Computed values

At the PBE level, the (100) surface of FeCoNi (I4mm) (5.0 Å film) shows a D(E) averaged from about 0.2 eV below to about 0.2 eV above EF of 1.278 states/eV per atom, a spin polarization around the Fermi energy of -71.30 % and a largest atomic spin magnetic moment of 2.887 Bohr magnetons.
According to PBEsol, Mg₄SnGeSi₂N₈ (P1) has an ε∞ (isotropic average) of 4.940.
At the PET-OMat-S+D3(BJ) (machine-learned potential) level, Si_N in AgNO₂ (Imm2) (1 out of 8) (remark: doubtful: it relaxed to a cell whose proportions differ from the given one's by over 8%) shows a substitution energy E_sub of -2.91 eV.
At the optB88-vdW level, the W₅Mo (010) surface (Cmmm) (4.5 Å slab) shows a D(E) averaged from about 0.2 eV below to about 0.2 eV above EF of 1.018 states/eV per atom.
According to PET-MAD-S 1.6 (machine-learned potential), the Nb₅Se₂S₂ (001) surface (C2/m) (6.9 Å slab) has a γ_surf of 0.74 J/m².
According to PBEsol, the Hf₂CN (101̄0) surface (P3̄m1) (11.0 Å slab) has an average nearest-neighbor distance ⟨dNN⟩ of 2.228 angstrom, a distance between the top and bottom atomic planes of the slab of 9.613 angstrom and a shortest interatomic distance of 2.167 angstrom.
At the GLLB-SC level, a sheet of ordered MoSe₀.₅S₁.₅ shows a directionally averaged hole effective mass (harmonic mean) of 0.571 mₑ.
According to PET-MAD-S 1.6 (machine-learned potential), Hf₃Sb (P6₃/mmc) has an atomic volume of 21.3 Å³ per atom.
According to PBEsol+D3(BJ), Zn₅S₃SeTe (Imm2) (remark: doubtful: it includes the strain energy of another functional's geometry) has an E_form of -0.59 eV/atom.
At the LDA level, the CaCl₂ (111) surface (Fm3̄m) (7.6 Å slab) shows a γ_surf of 0.31 J/m².
At the PW91 level, hexagonal close-packed Tc shows a D(E) averaged from about 0.2 eV below to about 0.2 eV above EF of 1.013 states/eV per atom.
At the r2SCAN level, the Sr₂TiSnO₆ (100) surface (P4/mbm) (5.7 Å slab) shows an ionisation energy of 5.80 eV.
At the PBEsol level, the (001) surface of WMo2Si6 (C222) (13.2 Å film) shows a calculated bandgap energy of 0.00 eV.
According to r2SCAN, InGaAlAs₃ (Pm) has an average distance between As and its 4 nearest neighbours of 2.520 angstrom.
At the PBE level, a neutral Ga-on-Cu antisite in Cu2AlGaO4 (P-3m1) (32-atom cell, from the pure elements) (remark: doubtful: it includes the strain energy of another functional's geometry) shows a ΔEf of 0.49 eV.
According to PBEsol, neutral Vac_S (site 3 of 3) in Pb₆S₅Se (P3̄m1) (36-atom host supercell, chemical potentials taken from the elemental phases) has a ΔEf of 2.04 eV.
According to PBEsol, HfZrTi₂O₈ (Imm2) (remark: doubtful: the cell and its end members may not have kept one structure) has a ΔH_mix relative to ZrTiO₄ (I41md) and HfTiO₄ (I41md) of 0.831 meV atom⁻¹.
According to PBEsol, ZnSiO3 (Imm2) has a calculated widest DOS gap near the Fermi level EF of 2.507 eV and a calculated E_LUMO − E_HOMO of 2.507 eV.
At the PBEsol level, the Ni₂AgSn (110) surface (Fm3̄m) (6.5 Å slab) shows an average nearest-neighbor distance ⟨dNN⟩ of 2.582 angstrom, a distance between the top and bottom atomic planes of the slab of 4.500 angstrom and a shortest interatomic distance of 2.516 angstrom.
At the HSE06 level, the zinc-blende HgTe (110) surface (7.1 Å slab) shows a calculated bandgap energy of 1.32 eV. As measured, bulk HgTe (zincblende, F-43m) has a band gap of 0.0 eV (298 K, zero-gap, direct).
According to PBE, the (100) surface of CaFeCoAs2 (I-4m2) (7.8 Å film) (remark: doubtful) has a D(E) averaged from about 0.2 eV below to about 0.2 eV above EF of 0.905 states/eV per atom.
According to TPSS, the alpha-B (0001) surface (R3̄m) (12.5 Å slab) (remark: doubtful: it includes the strain energy of another functional's geometry) has a γ_surf of 3.56 J/m².
At the PBE level, Cr substituting for Ir in IrO2 (P42/mnm) (1 in 8) shows a D(E) averaged from about 0.4 eV below to about 0.4 eV above EF of 0.441 states/eV per atom, a spin polarization around the Fermi energy of 7.57 %, a net spin magnetic moment per cell of 1.524 Bohr magnetons and a largest atomic spin magnetic moment of 2.495 Bohr magnetons.
According to rev-vdW-DF2, Pb_Sn in SnP (P3̄m1) (1 out of 18) has a D(E) averaged from about 0.4 eV below to about 0.4 eV above EF of 0.212 states/eV per atom.
According to PBEsol, the BiS₂ (001) surface (C2/m) (22.0 Å slab) has an E_vac − E_CBM of 3.91 eV.
At the PBE+D4 level, a sheet of In3Se2S (Cm) (2 layers) shows a calculated bandgap energy of 1.19 eV.
At the r2SCAN level, a (311) film of Rh (ca. 11 Å thick, outermost rhodium exchanged for cobalt) (remark: doubtful) shows a work function Φ of 4.46 eV.
According to optB88-vdW, Ta2NbC3 (P-62m) has a calculated bandgap energy of 0.00 eV.
According to HSE06, Pb₃S₂Se (P3̄m1) has a calculated direct gap Eg,dir of 0.679 eV.
At the SevenNet-0 (machine-learned potential) level, Hf₄CN (Cmmm) shows an E_form of -1.00 eV/atom.
At the PBEsol level, ZnSiSb₂ (R3m) (remark: doubtful: it includes the strain energy of another functional's geometry) shows an E_form of 0.22 eV/atom.
According to PET-OMat-S (machine-learned potential), As substituting for Bi (site 1 of 2) in Bi3Se4 (R-3m) (1 in 12) (remark: doubtful: it includes the strain energy of another functional's geometry) has a substitution energy E_sub of 0.79 eV.